A surface O atom (bonded to 3 Mo, and to Si of the adsorbate; 0.3 Å above the adsorbate-free surface's top heavy atom) beside the adsorbed product of the step SiMe3(NMe2) → SiMe3* + NMe2* on Mo(110), with half a layer of O in threefold hollows (2×1) (coverage 0.89 per nm²) was studied in RPBE ΔSCF on r2SCAN+rVV10 geometries (remark: its lab check passed, but had no case like this; the product may have lower forms), where its Fermi-referenced O 1s XPS binding energy calibrated to a single measured peak equals 531.36 eV.
Within HSE06 on r2SCAN+rVV10 geometries, non-polar orthorhombic (Pbcn) Hf0.5Zr0.5O2 with Sc on 6.25% of the cation sites and compensating vacancies on 1.56% of the O sites (stress-free, one quasi-random Hf15Zr15Sc2O63 cell) (remark: not checked against measurements) is found to have an offset of the highest occupied level from that of the polar Pca2_1 phase, aligned at the anions of -0.37 eV and a conduction-band offset relative to the polar Pca21 phase (anion-aligned) of -0.04 eV.
the sixth intermediate in the aqueous cleavage of the Si-N bond of Si(NH2)F2-NHSiH3 (a cluster model of silicon nitride) by F⁻ (3 further explicit waters, etchant at 1 mol/L, associative path; at this point: adduct) was studied in ωB97M-V/SMD//B3LYP-D4, where its Si-N WBO (bond to leaving group) equals 0.36, its IAO partial charge of the central Si equals 1.89 e, its IAO charge q(N) of the leaving atom equals -0.93 e and its Wiberg bond order of the new Si–O bond equals 0.57.
Within CCSD(T)//ωB97X-D3(BJ), the H-loss channel forming Al(NH$_{2}$)$_{2}$⁻ in DEA to gaseous AlH(NH$_{2}$)$_{2}$ (remark: not checked against measurements) is found to have a thermodynamic threshold energy at 0 K of 2.64 eV.
Within DFT (r2SCAN), a Ga atom (bonded to 4 O at 1.81 to 1.93 Å) in InGaZnO$_{4}$ in a low-density amorphous state at 5.53 g/cm³ (pristine, quenched model 7) (remark: such values missed their lab check; a learned potential made the glass) is found to have a ⁷¹Ga quadrupolar coupling constant C_Q of 19.5 MHz and an asymmetry parameter η of the electric field gradient tensor of 0.84.
Within DFT (r2SCAN), tetragonal (P42/nmc) ZrO$_{2}$:Y with Y at a cation-site fraction of 6.25% and compensating V_O at an O-site fraction of 1.56% (epitaxially strained to the (001) plane of the polar phase at +2% biaxial strain, in its own lowest-energy orientation, single Zr$_{30}$Y$_{2}$O$_{63}$ SQS) (remark: not checked against measurements; the tetragonal cell is distorted, and is tetragonal only on average) is found to have a smallest of the three pseudocubic lattice parameters of 5.118 Å, an intermediate-length cell edge in the pseudocubic setting of 5.189 Å and a longest pseudocubic axis of 5.401 Å.
perovskite PbTiO3 ((001) film at +3% biaxial strain, space group Pmc21, pseudocubic axes a ≤ b) was studied in DFT-PBEsol (remark: not checked against measurements; functionals give different space groups), where its average polar shift of Ti in the a direction equals 0.243 Å, its average b-axis polar displacement of titanium atoms equals 0.243 Å and its polar displacement parallel to c averaged over titanium sites equals 0.000 Å.
an O vacancy near the o-Hf$_{0.5}$Zr$_{0.5}$O$_{2}$(100)/a-Al$_{2}$O$_{3}$ interface (0.0 Å into the amorphous Al2O3 from interface 1, total charge +1, reaction: H in the O vacancy → the vacancy + H on a nearby anion) was studied in HISS (remark: one path at one site in one model; the products have a lower arrangement; not checked against measurements), where its energy of the transition state relative to the final state equals 0.16 eV and its energy of the final state relative to the initial state equals 2.83 eV.
The reaction [C5H14NSi]* + Mo(MeCp)(CO)2(NO) → MeCp* + [C5H14NSi]Mo(CO)2(NO)* (Mo(MeCp)(CO)2(NO) = dicarbonyl(methylcyclopentadienyl)(nitrosyl)molybdenum) at a full inhibitor layer of (dimethylamino)trimethylsilane (bound by SiMe3(NMe2) → SiC5H14N* + ½ H2; 2.0 per nm²) on clean (110) surface of tungsten (1.48 nm² surface unit cell, gas-phase pressure of 10 Pa) was studied in transition-state theory on rev-vdW-DF2//r2SCAN+rVV10 (remark: not checked against measurements; from a constrained structure, not a true saddle; with estimated vibrations), where its log10 k$_{fwd}$ (k$_{fwd}$ in s⁻¹, adsorbed reactant) at 250 °C equals -23.7.
the gas-phase reaction WOCl4(NCMe) → WOCl4 + MeCN (NCMe: acetonitrile) was studied in ωB97M(2)//PBE0-D3(BJ) (remark: this method missed its lab check), where its BDE_298 equals 67.6 kJ/mol.
Within r2SCAN on r2SCAN+rVV10 geometries, a surface Si atom (bonded to 3 O, and to O of the adsorbate; 1.5 Å below the adsorbate-free surface's top heavy atom) beside reacted tBuCOOH (split into C5H9O2 (on Si) and H (on O)) on dehydrated amorphous SiO$_{2}$ surface exposing strained silicon atoms and bearing 1.4 free OH groups per square nanometer (adsorption density 0.69 nm⁻²) (remark: one small patch, and a learned potential made the glass; the surface is metastable, as it has a lower form; other products may be lower) is found to have a Bader effective charge of silicon in the ground state of 3.23 e and a net Bader charge of the core-ionized silicon atom, core-hole charge included of 3.48 e.
Within transition-state theory on r2SCAN+rVV10, the reaction Hf(NMe2)4 → Hf(NMe2)3* + NMe2* (Hf(NMe2)4 = tetrakis(dimethylamido)hafnium) at a full inhibitor layer of butanal (bound by butanal → C4H7O* + ½ H2; 3.8 per nm²), less one molecule per cell, on clean (0001) surface of ruthenium (1.57 nm² surface unit cell, gas-phase pressure of 10 Pa) (remark: not checked against measurements; a higher saddle may lie on the way; the inhibitors move aside, over an unknown barrier; with estimated vibrations) is found to have a log10 of the pre-exponential factor for the reaction from the adsorbed state in s⁻¹ at 250 °C of 13.1 and a log10 k$_{fwd}$ (k$_{fwd}$ in s⁻¹, adsorbed reactant) at 250 °C of 9.8.
A W atom (bonded to 3 O at 2.15 to 2.49 Å and 8 W at 2.64 to 3.39 Å; 0.3 Å outside the electrode's outer plane) in a stack of amorphous HfO2 between W(110) electrodes with 6.2 more O per nm² was studied in DFT (r2SCAN) (remark: one small model of the interface; the stack has a lower, rebuilt form), where its Bader atomic charge Q$_{B}$(W) in the electronic ground state equals 0.74 e.
Within rev-vdW-DF2, Si(CH$_{3}$)$_{3}$(OC(CF$_{3}$)(CHC(CF$_{3}$)(O))) adsorbed on the Ir(111) surface is found to have a d$_{max}$(C-F) within the adsorbate of 1.37 Å.
(Gd,Ce):Hf$_{0.5}$Zr$_{0.5}$O$_{2}$, tetragonal P42/nmc, 6.25% Gd plus 3.12% Ce cation-site substitution with compensating vacancies on 1.56% of O sites (relaxed lattice parameters and positions (zero stress), one Zr$_{15}$Hf$_{14}$Gd$_{2}$CeO$_{63}$ SQS, no configurational averaging) was studied in r2SCAN+rVV10, where its ECN of Gd equals 7.8, its average length of bonds to Gd equals 2.347 Å, its ECN of Hf equals 6.4, its average length of bonds to Hf equals 2.128 Å, its ECN of Zr equals 6.9 and its average length of bonds to Zr equals 2.162 Å.
Within DFT (r2SCAN), an ordered alloy with B substituting for 1 of 8 Si atoms in elemental silicon (space group Fd-3m) (charge-neutral Si$_{7}$B cell with P-43m symmetry, under [111] uniaxial tensile stress, remaining stresses zero) is found to have a strain energy at 1% tensile strain of 0.9 meV atom⁻¹, a strain energy at 2.5% tensile strain of 5.4 meV atom⁻¹, a strain energy at 5% tensile strain of 20.8 meV atom⁻¹, a strain energy at 7.5% tensile strain of 46.7 meV atom⁻¹, a strain energy at 10% tensile strain of 83.6 meV atom⁻¹ and a strain energy at 12.5% tensile strain of 130.3 meV atom⁻¹.
Within PBEsol on r2SCAN geometries, Na_Ru substitutional defect in amorphous Ru$_{37}$Ta$_{37}$N$_{26}$ (site average) (remark: not checked against measurements; a learned potential made the glass; only 2 sites gave a value) is found to have a substitution energy with bulk Na and bulk Ru as reference states of 2.28 eV.
Within scalar-relativistic r2SCAN, a free pair of neutral magnesium and tin atoms (zero of energy at infinitely separated atoms, lowest electronic state obtained) (remark: not checked against measurements) is found to have an interatomic potential at 1.1 Å of 67.51 eV, an interatomic potential at 1.2 Å of 44.90 eV, an interatomic potential at 1.3 Å of 30.70 eV, an interatomic potential at 1.4 Å of 21.42 eV, an interatomic potential at 1.5 Å of 15.04 eV and an interatomic potential at 1.6 Å of 10.52 eV.
adsorption system of SiH$_{2}$Cl$_{2}$ on hydroxylated TiO$_{2}$(001) (anatase), 4.7 terminal OH nm^-2 (molecularly adsorbed at 0.78 per nm²) was studied in r2SCAN+rVV10 (remark: partly dissociated, with a bond stretched by over 18%; the real surface's reconstruction is left out), where its d$_{min}$(Cl_ads-Ti_surf) equals 2.43 Å, its d$_{min}$(H_ads-Ti_surf) equals 2.11 Å, its d$_{min}$(Si_ads-O_surf) equals 1.65 Å, its shortest H-bond distance r(H···Cl), surface O-H donor equals 2.50 Å, its largest change in Si–Cl bond distance upon adsorption equals 0.471 Å and its largest change in Si–H bond distance upon adsorption equals 0.070 Å.
the process e⁻ + CF$_{3}$CH$_{2}$CF$_{3}$ → CF$_{3}$CH$_{2}$⁻ + CF$_{3}$ (DEA, gas phase) (parent molecule: 1,1,1,3,3,3-hexafluoropropane) was studied in r2SCAN-D4//ωB97X-D3(BJ) (remark: not checked against measurements), where its thermodynamic threshold energy at 0 K equals 2.51 eV.
Within DFT-PBEsol, polar orthorhombic HfO$_{2}$ (space group 29) with cation-site In at 6.25% and compensating O vacancies on 1.56% of the O sublattice ((111)-oriented film, ε = -2% (biaxial), one Hf$_{30}$In$_{2}$O$_{63}$ special quasirandom structure, monodomain, x1 along the long cell axis, x3 along P referenced to fluorite) (remark: not checked against measurements) is found to have a stiffness coefficient C11 of 411 GPa, a stiffness coefficient C22 of 399 GPa, a stiffness coefficient C33 of 396 GPa, a stiffness coefficient C23 of 143 GPa, a stiffness coefficient C13 of 139 GPa and a stiffness coefficient C12 of 175 GPa.
An O atom (bonded to 2 In, 1 Ga and 1 Zn; 3.39 Å from the defect) at interstitial H (charge +1; as a hydroxyl; nearest metals Zn at 2.5 Å, In at 2.5 Å, In at 2.6 Å, Ga at 2.7 Å and In at 3.1 Å) in amorphous multicomponent oxide with In, Ga and Zn cations in a mole ratio of 2:1:1 was studied in HSE06 on r2SCAN geometries (remark: such values missed their lab check; a learned potential made the glass), where its ¹⁷O C_Q equals 3.38 MHz.
Within LAK on r2SCAN geometries, a Zn atom (bonded to 4 O; 2.27 Å from the defect) at an O vacancy (charge +2; the missing O was bonded to 1 In, 2 Ga and 1 Zn; nearest metals Ga at 1.9 Å, Ga at 2.2 Å, Zn at 2.3 Å, In at 2.7 Å and Ga at 3.0 Å) in amorphous In-Ga-Zn oxide (In:Ga:Zn = 2:3:1) (remark: such values missed their lab check; a learned potential made the glass) is found to have a ⁶⁷Zn C_Q of -31.5 MHz.
Within HSE06 on r2SCAN geometries, an O atom (bonded to 2 In and 1 Ga; 2.62 Å from the defect) at an O vacancy holding one H (charge -1; as H on metal; the missing O was bonded to 1 In and 2 Ga; nearest metals Ga at 1.4 Å, In at 1.9 Å, Ga at 2.1 Å, In at 3.4 Å and Ga at 3.5 Å) in amorphous In-Ga-Zn oxide (In:Ga:Zn = 1:4:1) (remark: such values missed their lab check; a learned potential made the glass; metals trap two of the electrons, and in HSE06 such forms are almost never as stable as charge +1) is found to have a ¹⁷O C_Q of 5.54 MHz.